First-principles data

Q: What does HSE06 give for O interstitial near the m-HfO₂(001)/a-SiO₂ interface (within amorphous SiO₂, 5.4 Å off interface 2, attached to 2 Si in charge state q = 0, to 2 Si in charge state q = -2) (remark: one site in one model; the defect moves or rebonds away from this site; not converged with the cell's size; this method missed its lab check)?
A: The Fermi level above the monoclinic HfO₂ VBM at which charge states 0 and -2 have equal formation energy is 2.16 eV, the E_CBM(monoclinic HfO₂) − ε(0/-2) is 3.52 eV, the thermodynamic transition level ε(0/-2) relative to the valence band maximum of amorphous SiO₂ is 2.72 eV and the CTL (0/-2) depth below the a-SiO₂ CBM is 4.76 eV.